Calculated properties

Formula	System	Functional	Remark	Result
atomic I adlayer on the Al/Cu-terminated θ-CuAl₂(101) surface	1.41 nm² cell	rev-vdW-DF2	not checked against measurements	mean formation energy per adsorbate (0.7 per nm², against I2(g)) -1.74 eV; mean formation energy per adsorbate (2.1 per nm², against I2(g)) -1.76 eV; mean formation energy per adsorbate (3.6 per nm², against I2(g)) -1.76 eV; mean formation energy per adsorbate (4.3 per nm², against I2(g)) -1.76 eV; mean formation energy per adsorbate (5.0 per nm², against I2(g)) -1.67 eV; mean formation energy per adsorbate (6.4 per nm², against I2(g)) -1.58 eV
CH adlayer on the Al-terminated Ni₂Al₃(101̄1) surface	1.21 nm² cell	rev-vdW-DF2	not checked against measurements; the surface itself rearranges	mean formation energy per adsorbate (9.9 per nm², against CH4(g) and H2(g)) 1.21 eV; mean formation energy per adsorbate (10.8 per nm², against CH4(g) and H2(g)) 1.36 eV
an adlayer of hfac on Ir(100)	1.86 nm² cell, hfac: hexafluoroacetylacetonate	RPBE//rev-vdW-DF2	not checked against measurements	mean formation energy per adsorbate (0.5 per nm², against H2O(g), CH4(g), HF(g) and H2(g)) 11.25 eV; mean formation energy per adsorbate (1.1 per nm², against H2O(g), CH4(g), HF(g) and H2(g)) 11.27 eV; mean formation energy per adsorbate (1.6 per nm², against H2O(g), CH4(g), HF(g) and H2(g)) 11.35 eV; mean formation energy per adsorbate (2.1 per nm², against H2O(g), CH4(g), HF(g) and H2(g)) 11.73 eV; mean formation energy per adsorbate (2.7 per nm², against H2O(g), CH4(g), HF(g) and H2(g)) 12.10 eV
an adlayer of atomic Zr on Al-terminated D023-ZrAl3(110)	1.47 nm² cell	RPBE//rev-vdW-DF2	not checked against measurements; lies above a mixture of thinner and denser layers in rev-vdW-DF2	mean formation energy per adsorbate (2.7 per nm², against Zr(s)) 0.24 eV; mean formation energy per adsorbate (4.1 per nm², against Zr(s)) 0.16 eV; mean formation energy per adsorbate (5.4 per nm², against Zr(s)) 0.15 eV; mean formation energy per adsorbate (6.8 per nm², against Zr(s)) 0.14 eV; mean formation energy per adsorbate (8.2 per nm², against Zr(s)) 0.08 eV